1. Ra2SrMoO6 (R-3): r²SCAN+U, harmonic r²SCAN+U mean phonon frequency ⟨ω⟩ 268 cm⁻¹, zero-point vibrational energy (ZPVE) calculated with r2SCAN+U 49.8 meV per atom, maximum phonon frequency (r2SCAN+U) 786 cm⁻¹, Sr mean force constant ⟨F⟩ from r2SCAN+U 163 N/m, phonon band centre of Sr (r2SCAN with a Hubbard U correction) 168 cm⁻¹